Simulation summary

When W in an interstitial position in baddeleyite-type HfO2 (charge +1, spin 1/2, about C1 symmetry, nucleus: Hf with 7 O at 2.10 to 2.26 Å and 1 W at 2.84 Å, 2.84 Å from the atom with the most spin) is calculated with PBEsol on HSE06 geometries (remark: hardly checked against measurements for such a metal; the isotropic part lacks core polarization), the isotropic ¹⁷⁷Hf hyperfine coupling a is -4.72 MHz and the axial ¹⁷⁷Hf hyperfine coupling b (A∥ = a + 2b) is -0.52 MHz.